Computed values

compound & symmetry & theory & rigidity modulus [GPa] & tensile modulus [GPa] \\
\hline
CdI2-type ZrTe$_{2}$ & - & r²SCAN+D4 & 18 & 43 \\
Sc$_{3}$Fe & Cmcm & r²SCAN & 35 & 89 \\
Cu$_{3}$SiTe$_{4}$ & I$\bar{4}$2m & r²SCAN+rVV10 & 22 & 58 \\
PbNb8O14 & Pbam & r²SCAN & 103 & 263 \\
B4 Ti3 Zn1 & Pmmm, #47 & r²SCAN & 184 & 423 \\
AlTi$_{3}$N$_{2}$ MAX phase & - & r²SCAN & 137 & 332 \\
Y$_{5}$Si$_{2}$Sb$_{2}$ & Cmce & r²SCAN & 39 & 97 \\
HgGa$_{4}$P$_{4}$Se & R3m & r²SCAN+rVV10 & 44 & 111 \\